{"compound": "InGaSe₃", "space_group": "No. 36", "method": "rVV10", "lowest optical phonon at the zone centre (negative if imaginary) [cm⁻¹]": 29.28}
{"compound": "PtRh₃Al₄", "space_group": "No. 229", "method": "DFT-PBEsol", "remark": "doubtful: the cell and its end members may not have kept one structure", "energy of mixing from RhAl and PtAl in the Pm-3m structure [meV/atom]": 17.36}
{"compound": "ScMnPt₂", "space_group": "No. 139", "system": "(100) face, 4.1 Å thick film", "method": "TM", "work function [eV]": 4.09}
{"compound": "HfTaGe", "space_group": "P4/nmm", "system": "(100) surface, 9.5 Å film", "method": "DFT-HSE06", "calculated band gap [eV]": 0.00}
{"compound": "Ta₂WN₃", "space_group": "No. 157", "system": "Nb-for-Ta substitution (Nb_Ta), site fraction 1/12", "method": "DFT-PBEsol", "remark": "doubtful: the cell's symmetry or starting geometry may have kept it from a lower structure", "substitution energy [eV]": -0.08}
{"compound": "Cs₂PtF₄Br₂", "space_group": "No. 139", "method": "PET-MAD-S 1.6+D3(BJ) (machine-learned potential)", "energy of formation [eV per atom]": -2.07}
{"compound": "copper aluminium ditelluride (CuAlTe₂)", "space_group": "No. 6", "experiment": "CuAlTe2 (chalcopyrite, I-42d): band gap = 2.06 eV (300 K)", "method": "HSE06+D3", "remark": "doubtful", "calculated band gap [eV]": 1.44}
{"compound": "Ni₂AuAgPb₄", "space_group": "No. 10", "method": "SOGGA", "density of states within about 0.4 eV of the Fermi level [states/eV per atom]": 0.590}
{"compound": "MgF2", "space_group": "Pbcn", "system": "Bi substituting for Mg, 1 in 8", "method": "optPBE-vdW", "remark": "doubtful: it includes the strain energy of another functional's geometry", "substitution energy [eV]": 7.22}
{"compound": "BeHg2Te3", "space_group": "P3m1", "system": "Bi substituting for Te (site 4 of 6), 1 in 24", "method": "DFT-HSE06", "calculated widest gap near the Fermi level [eV]": 0.206, "calculated gap between filled and empty levels [eV]": 0.000}
{"compound": "L12 CrNi₃", "space_group": "No. 221", "method": "r²SCAN+rVV10", "calculated band gap [eV]": 0.00}
{"compound": "Ag₂Al", "space_group": "No. 8", "system": "neutral Al on the Ag site (Al_Ag) (site 4 of 4), Al-rich limit, 36-atom supercell", "method": "DFT-PBEsol", "defect formation energy [eV]": -0.04}
{"compound": "ordered NbW₀.₅Mo₀.₅", "system": "(110) slab, ~9 Å thick, outermost Mo replaced by Cr", "method": "DFT-r2SCAN", "remark": "doubtful", "work function [eV]": 4.45}
{"compound": "VTaO₄", "space_group": "No. 12", "system": "neutral vacancy on the vanadium sublattice (v_V), periodic cell with 36 atoms", "method": "DFT-HSE06", "calculated widest gap near the Fermi level [eV]": 2.286, "calculated gap between filled and empty levels [eV]": 2.286, "net spin moment of the cell [μB]": 7, "largest spin moment on one atom [μB]": 1.593}
{"compound": "Fe₆Co", "space_group": "No. 166", "system": "neutral interstitial C atom (Cᵢ), periodic cell with 28 atoms", "method": "DFT-r2SCAN", "density of states within about 0.4 eV of the Fermi level [states/eV per atom]": 0.450, "spin polarisation near the Fermi level [%]": -25.57, "net spin moment of the cell [μB]": 67.29, "largest spin moment on one atom [μB]": 2.764}
{"compound": "PbSnSe2", "space_group": "C2/m", "method": "DFT-PBEsol", "lattice constant a [Å]": 7.375, "lattice constant b [Å]": 4.260, "lattice constant c [Å]": 20.85, "density [g/cm³]": 7.361, "mean distance to the nearest neighbour [Å]": 3.000, "mean distance from Se to its 6 nearest neighbours [Å]": 3.011}